We ran r2SCAN+rVV10 on Au2SbS2 (space group C2/m) and found that its Bader volume averaged over Au sites is 24.6 Å3, its Bader volume averaged over Sb sites is 25.3 Å3 and its Bader volume averaged over S sites is 23.3 Å3. We ran r2SCAN on Cs2H3PO8Se (space group P21/c) and found that its mh* along [10−1] is 45 mₑ.